Si, substitutional zinc atom adjacent to a carbon interstitial defect (Zn_Si–C_i), charge -1, spin 1/2, about C2v symmetry, nucleus: Si with 1 Zn at 2.29 Å and 3 Si at 2.32 to 2.33 Å, 3.5 Å from the atom with the most spin, mean of 2 alike
functional: PBEsol on HSE06 geometries
remark: a lower, rearranged state exists; the isotropic part lacks core polarization
isotropic ²⁹Si hyperfine coupling a: -58.9 MHz
axial ²⁹Si hyperfine coupling b (A∥ = a + 2b): -4.61 MHz